DFT-HSE06 gives near-interface Si dangling bond (back bonds: 2 N, 1 O) in Si₄O₅N₂ on Si(001) (1.9 Å into the amorphous Si4O5N2 from interface 1, total charge 0, reaction: Si-H + H2S → Si-SH + H2) (remark: one path at one site in one model; an end point may not be fully relaxed; the products have a lower arrangement; not checked against measurements) an energy of the reaction end point, taking the isolated charge-neutral passivated site plus H₂S(g) as zero of 0.44 eV.